First-principles data

C2 adsorbed on Rh(211) precovered with 3.7 CHC per nm², 1.07 nm² cell | rev-vdW-DF2 | q_Bader(ads): -0.63 e | work function change upon adsorption, ΔΦ: 0.17 eV | highest-frequency harmonic mode of the adsorbate: 1284 cm-1
CH₂CH₂I on the (111) surface of iridium precovered with 7.8 chlorine atoms per nm², 1.03 nm² cell | rev-vdW-DF2 (remark: the search may have missed a lower arrangement of the layer) | q_Bader(ads): -0.03 e | work function change upon adsorption, ΔΦ: 0.10 eV | highest-frequency harmonic mode of the adsorbate: 3124 cm-1